Simulation summary

HISS predicts that an O-vacancy defect close to the Al2O3-on-InAs(001) interface (InAs termination: In) (0.4 Å into the amorphous Al2O3 from interface 1, the upper cation-terminated (001) face of InAs against Al2O3) (remark: one site in one model; one charge is only metastable; the same calculation in HSE06 missed its lab check) has a thermodynamic charge transition level ε(+1/0) referenced to the InAs valence band maximum of 0.83 eV. r2SCAN meta-GGA predicts that an In vacancy near the interface of HfO2 on In-terminated InAs(001) (1.0 Å into the InAs from interface 2, the lower cation-terminated (001) face of InAs against HfO2, at a site bonded to 2 As + 2 O) (remark: one site in one model; one charge is only metastable; includes a wider rearrangement of the stack; the same calculation in HSE06 missed its lab check) has a thermodynamic charge transition level ε(-2/-3) referenced to the InAs valence band maximum of 0.34 eV.